{"compound": "amorphous SiO2 with 4.1 OH per nm²", "system": "band of the wag of SiH2 bonded to I and O (one mode per cell) at the reacting site after the step O-H* + SiH2I2 → O-SiH2I* + HI, 1.5 nm² cell", "method": "r2SCAN+rVV10", "remark": "not checked against measurements; one small patch, and a learned potential made the glass; the product may have lower forms", "IR intensity per cell with the field normal to the surface [km/mol]": 1.3}
{"compound": "clean Si(111)-2×2 with adatoms", "system": "band of the Si-B stretch of BH3 bonded to Si (mixed with the motion of the slab's own bonds; one mode per cell) at the reacting site after the step B2H6(g) → BH3* + BH3(g) (at an adatom and the nearest rest atom (bare Si and bare Si)), 1.5 nm² cell", "method": "PBEsol", "remark": "not checked against measurements; the product may have lower forms", "IR intensity per cell with the field normal to the surface [km/mol]": 4.3}